Simulation summary

Fe3Al (space group #225) (+1.5% uniaxial strain along [110], other dimensions held) was studied in LDA, where its density of states within about 0.2 eV of the Fermi energy equals 1.113 states/eV per atom, its ⟨vF⟩ equals 1.919 10⁵ m/s, its near-EF spin polarization equals 2.27 %, its largest local magnetic moment (spin contribution) equals 2.205 Bohr magnetons, its magnetocrystalline anisotropy per atom (positive favours an easy axis over an easy plane) equals 0.010 meV/atom and its MAE density (easy axis if positive) equals 0.144 MJ/m³. When unstrained Fe3Al (D03, Fm-3m) is measured, the ordered moment is 1.46 μB (for Fe, Fe1 site) and the magnetic anisotropy constant is -0.019 MJ/m³ (80 K, ordered).
MgHfNi4 (space group #216) was studied in HSE06, where its density of states within about 0.2 eV of the Fermi energy equals 0.415 states/eV per atom.
PdNiInSn (space group #99) was studied in LDA, where its density of states within about 0.2 eV of the Fermi energy equals 0.381 states/eV per atom and its ⟨vF⟩ equals 6.674 10⁵ m/s.
Within rMS-RPBEl, NiPtAu2Ag4 (space group #6) is found to have a density of states within about 0.2 eV of the Fermi energy of 0.479 states/eV per atom.
Within r2SCAN, TiCo4Cu (space group #216) (remark: doubtful) is found to have a density of states within about 0.2 eV of the Fermi energy of 0.963 states/eV per atom, a near-EF spin polarization of -52.85 %, a Voigt–Reuss–Hill shear modulus of 65.62 GPa, an E_Hill of 175.2 GPa, a c11 of 241.2 GPa and a c12 of 145.1 GPa.
ZrPdNiAl (space group #187) was studied in HSE06, where its density of states within about 0.2 eV of the Fermi energy equals 0.509 states/eV per atom.
Sc4P3S (space group #65) was studied in r2SCAN+D3(BJ), where its density of states within about 0.2 eV of the Fermi energy equals 0.206 states/eV per atom.
MnIr2Ge (space group #225) was studied in PBEsol, where its density of states within about 0.2 eV of the Fermi energy equals 0.584 states/eV per atom, its ⟨vF⟩ equals 3.303 10⁵ m/s, its near-EF spin polarization equals 13.64 % and its largest local magnetic moment (spin contribution) equals 3.508 Bohr magnetons.
Within OFR2, Zr4P (space group #221) is found to have a density of states within about 0.2 eV of the Fermi energy of 1.115 states/eV per atom.
Within PBEsol, La2Co (space group #166) (on the lattice of La2Rh) is found to have a density of states within about 0.2 eV of the Fermi energy of 1.059 states/eV per atom and a ⟨vF⟩ of 3.490 10⁵ m/s.
ErZrCo2 (space group #225) (+3% biaxial strain in the (110) plane) was studied in r2SCAN (remark: doubtful: the run may have ended in a false, metastable or unconverged electronic or spin state), where its density of states within about 0.2 eV of the Fermi energy equals 0.442 states/eV per atom, its ⟨vF⟩ equals 5.200 10⁵ m/s, its near-EF spin polarization equals 32.16 % and its largest local magnetic moment (spin contribution) equals 2.706 Bohr magnetons.
Within vdW-DF3-opt2, Co2NiAl5 (space group #107) (+2.4% uniaxial strain along [100]) is found to have a density of states within about 0.2 eV of the Fermi energy of 0.525 states/eV per atom, an E(ε) − E(0) of 1.525 meV/atom and a σ_uniaxial (tensile > 0) of 1.906 GPa.